[PET-OMat-S (machine-learned potential)] cubic manganese aluminum (Pm-3m, no. 221), Bi substitutional on Mn, 1 out of 16: substitution energy = 4.27 eV